Calculated properties

Calculations on TiNbNiAl5 (P2) with PET-OMat-S (machine-learned potential) yield a volume per atom of 15.3 Å³ per atom.

With HSE06 hybrid DFT, we obtain for SrCaNI (P-6m2) (P3m1 order with 100% unlike pairs) a volume per atom of 24.8 Å³ per atom.